Computed values

methyl-functionalized amorphous SiO2 (model of SiOCH) with 2.8 Si-CH3/nm² and 1.4 OH/nm², TiI4 adsorbed, 1.45 nm² surface unit cell / transition-state theory on r2SCAN+rVV10 (remark: not checked against measurements; one patch of a glass that a learned potential made; the slab may have a lower form) / Arrhenius desorption activation energy of the intact molecule at 250 °C 0.48 eV / log10(ν_des / s⁻¹) for desorption of the intact molecule at 250 °C 17.3 / base-10 logarithm of the rate constant for desorption of the intact molecule in s⁻¹ at 150 °C 11.5 / base-10 logarithm of the rate constant for desorption of the intact molecule in s⁻¹ at 250 °C 12.6
Mo(110) (clean surface), bis(diethylamino)silane adsorbed on a full inhibitor layer of aniline (bound by aniline → C6H6N* + ½ H2; 2.6 per nm²), 1.54 nm² surface unit cell / transition-state theory on optB88-vdW//r2SCAN+rVV10 (remark: not checked against measurements; with estimated vibrations) / Arrhenius desorption activation energy of the intact molecule at 250 °C 0.81 eV / base-10 logarithm of the rate constant for desorption of the intact molecule in s⁻¹ at 150 °C 9.3 / base-10 logarithm of the rate constant for desorption of the intact molecule in s⁻¹ at 250 °C 11.1 / base-10 logarithm of the rate constant for desorption of the intact molecule in s⁻¹ at 350 °C 12.4
amorphous HfO2 with 6.7 OH per nm², tricarbonyl(trimethylenemethane)ruthenium adsorbed on a full inhibitor layer of acetic acid (bound by AcOH + OH* → C2H3O2* + H2O; 6.7 per nm²), 1.19 nm² cell / transition-state theory on optB88-vdW//r2SCAN+rVV10 (remark: not checked against measurements; one patch of a glass that a learned potential made; with estimated vibrations) / Arrhenius desorption activation energy of the intact molecule at 250 °C 0.71 eV / base-10 logarithm of the rate constant for desorption of the intact molecule in s⁻¹ at 150 °C 9.1 / base-10 logarithm of the rate constant for desorption of the intact molecule in s⁻¹ at 250 °C 10.7 / base-10 logarithm of the rate constant for desorption of the intact molecule in s⁻¹ at 350 °C 11.8
a-Si3N4 with 4.3 NH2/nm² and 4.3 NH/nm², trichloro(cyclopentadienyl)hafnium adsorbed on a full inhibitor layer of acetylacetone (enol) (bound by Hacac + NH2* → C5H7O2* + NH3; 3.4 per nm²), 1.16 nm² surface unit cell / transition-state theory on rev-vdW-DF2//r2SCAN+rVV10 (remark: not checked against measurements; one patch of a glass that a learned potential made; the slab has a lower form; with estimated vibrations) / Arrhenius desorption activation energy of the intact molecule at 250 °C 0.97 eV / base-10 logarithm of the rate constant for desorption of the intact molecule in s⁻¹ at 150 °C 9.1 / base-10 logarithm of the rate constant for desorption of the intact molecule in s⁻¹ at 250 °C 11.3 / base-10 logarithm of the rate constant for desorption of the intact molecule in s⁻¹ at 350 °C 12.8
amorphous Al2O3 film surface with an areal OH density of 7.2/nm², methanesulfonic acid adsorbed, 1.11 nm² surface unit cell / transition-state theory on rev-vdW-DF2//r2SCAN+rVV10 (remark: not checked against measurements; one patch of a glass that a learned potential made; the slab has a lower form) / Arrhenius desorption activation energy of the intact molecule at 250 °C 1.29 eV / base-10 logarithm of the rate constant for desorption of the intact molecule in s⁻¹ at 150 °C 3.1 / base-10 logarithm of the rate constant for desorption of the intact molecule in s⁻¹ at 250 °C 6.1 / base-10 logarithm of the rate constant for desorption of the intact molecule in s⁻¹ at 350 °C 8.0 / base-10 logarithm of the rate constant for desorption of the intact molecule in s⁻¹ at 450 °C 9.5
Ru(0001) (clean surface), trichloro(cyclopentadienyl)hafnium adsorbed on a full inhibitor layer of aniline (bound by aniline → C6H6N* + ½ H2; 1.9 per nm²), less one molecule per cell,, 1.57 nm² surface unit cell / transition-state theory on rev-vdW-DF2//r2SCAN+rVV10 (remark: not checked against measurements; with estimated vibrations) / Arrhenius desorption activation energy of the intact molecule at 250 °C 2.15 eV / base-10 logarithm of the rate constant for desorption of the intact molecule in s⁻¹ at 150 °C -6.5 / base-10 logarithm of the rate constant for desorption of the intact molecule in s⁻¹ at 250 °C -1.6 / base-10 logarithm of the rate constant for desorption of the intact molecule in s⁻¹ at 350 °C 1.7
bare (100) face of TiN, dicarbonyl(methylcyclopentadienyl)(nitrosyl)molybdenum adsorbed on a full inhibitor layer of bis(dimethylamino)dimethylsilane (bound by SiMe2(NMe2)2 → SiC4H12N* + C2H6N*; 1.1 per nm²), 1.78 nm² surface unit cell / transition-state theory on rev-vdW-DF2//r2SCAN+rVV10 (remark: not checked against measurements; it binds more strongly between the inhibitors; with estimated vibrations) / Arrhenius desorption activation energy of the intact molecule at 250 °C 0.94 eV / base-10 logarithm of the rate constant for desorption of the intact molecule in s⁻¹ at 150 °C 9.0 / base-10 logarithm of the rate constant for desorption of the intact molecule in s⁻¹ at 250 °C 11.2 / base-10 logarithm of the rate constant for desorption of the intact molecule in s⁻¹ at 350 °C 12.6
W(110) (clean surface), MoCl5 adsorbed on a full inhibitor layer of pyrrole (bound by pyrrole → C4H4N* + ½ H2; 4.7 per nm²), 1.48 nm² surface unit cell / transition-state theory on rev-vdW-DF2//r2SCAN+rVV10 (remark: not checked against measurements; each molecule is taken to wait as the bound ion; the adsorbed precursor is ionized, so this holds only at about one per cell; with estimated vibrations) / Arrhenius desorption activation energy of the intact molecule at 400 °C 1.76 eV / base-10 logarithm of the rate constant for desorption of the intact molecule in s⁻¹ at 250 °C -0.2 / base-10 logarithm of the rate constant for desorption of the intact molecule in s⁻¹ at 400 °C 3.6 / base-10 logarithm of the rate constant for desorption of the intact molecule in s⁻¹ at 550 °C 6.0